Simulation summary

| Formula | System | Method | Remark | Result |
|---|---|---|---|---|
| α-cristobalite SiO2(101) surface with 4.9 single silanols/nm² | etch step (*O)SiF3 + COF2(g) → *OCOF + SiF4(g) (COF2 breaking the last Si-O back bond; once the site has reacted with 2 HF), cell area 1.63 nm² | r2SCAN+rVV10 | - | highest occupied level of the slab relative to the vacuum level before reaction -8.26 eV; slab conduction band minimum (CBM) including surface states, relative to vacuum, before reaction -1.62 eV; change Δp in the outward component of the cell's electric dipole moment from the starting surface to the activated complex -0.24 e Å |
| Si(100)(2×1) with two F atoms per dimer (one on each Si) | etch step F2(g) → F (on a further Si) + F (on the site's neighbour Si and a further Si), with the surface's Si-Si parted (the first reaction of F2 near the C-Si back bond of (*Si)2CF2; once the site has reacted with 1 F2; C in place of the reacting Si atom), cell area 1.18 nm² | r2SCAN+rVV10 | its k-points omit Γ, so the gap may be too wide | highest occupied level of the slab relative to the vacuum level before reaction -6.80 eV; slab conduction band minimum (CBM) including surface states, relative to vacuum, before reaction -5.35 eV |
| β-Si3N4(0001) with a mixed termination of 6.0 NH2 nm⁻² and 6.0 NH nm⁻² | etch step (*N)2(*NH)Si(OH) + HF(g) → (*N)2SiF(OH)···*NH2 (HF adding across the Si-N back bond (to *NH)), cell area 1.50 nm² | r2SCAN+rVV10 | - | highest occupied level of the slab relative to the vacuum level before reaction -4.49 eV; slab conduction band minimum (CBM) including surface states, relative to vacuum, before reaction -0.58 eV; outward dipole moment of the cell with the products adsorbed, relative to the unreacted surface 0.08 e Å |
| initially bare monoclinic HfO2(-111), after adsorbing 3.1 HF per nm² | 1.31 nm² cell | r2SCAN+rVV10 | a rebuilt layer, which a real surface needn't reach | valence band maximum of the slab relative to vacuum -7.22 eV; conduction band minimum of the slab relative to vacuum -2.76 eV |
| hydrogen-terminated Si(001)-2×1 surface | reaction GeCl2(g) + H* → GeHCl2* (insertion in a surface bond) at a surface Ge atom next to Si, cell area 2.36 nm² | r2SCAN+rVV10 | its k-points omit Γ, so the gap may be too wide | highest occupied level of the slab relative to the vacuum level before the reaction -5.38 eV; lowest unoccupied orbital energy of the unreacted slab on the vacuum scale -3.39 eV |
| a-Al2O3 slab with 7.2 surface OH per nm² | full inhibitor layer of chlorotrimethylsilane (bound by SiMe3Cl + H* → SiC3H9* + HCl), 1.11 nm² slab cell, inhibitor loading 2.7 molecules/nm² | r2SCAN+rVV10 | one patch of a glass that a learned potential made; the slab has a lower form | highest occupied level of the slab relative to vacuum -6.35 eV; conduction band minimum of the slab relative to vacuum -2.04 eV |
| Ge(111) with a single hydrogen atom chemisorbed on each first-layer germanium atom | etch step (*Ge)3GeH + H2O(g) + H2O(g) → (*Ge)3Ge(OH) + H2(g) + H2O(g) (H2O replacing H, with a second H2O as the proton's relay), cell area 1.25 nm² | r2SCAN+rVV10 | its k-points omit Γ, so the gap may be too wide | highest occupied level of the slab relative to the vacuum level before reaction -4.69 eV; slab conduction band minimum (CBM) including surface states, relative to vacuum, before reaction -3.21 eV; highest occupied energy level of the slab relative to vacuum after the reaction step and removal of any gaseous product -4.76 eV |